DFT results

formula; system; theory; remark; energy change on moving the solute from a substitutional site in bulk Ru to the segregation site [eV]
Pt segregated at the Σ7 (21-30)[0001] symmetric tilt grain boundary in hcp Ru; solute on the Ru site 0.6 Å away from the interface plane, boundary area of 0.61 nm² per solute atom; r2SCAN meta-GGA; this method missed its lab check; -0.18